Computed values

With r2SCAN+rVV10, we obtain for orthorhombic C13H12S2 (space group P21212, No. 18) a mean Bader basin volume (C) of 10.8 Å³, a mean Bader basin volume (H) of 6.3 Å³ and a mean Bader basin volume (S) of 24.9 Å³. Calculations on orthorhombic NaNb6O15F (space group Amm2, No. 38) with DFT (r2SCAN) yield a hole mass (along a) of 1.8 m_e, a hole mass (along b) of 6.5 m_e and a hole mass (along c) of 8.1 m_e.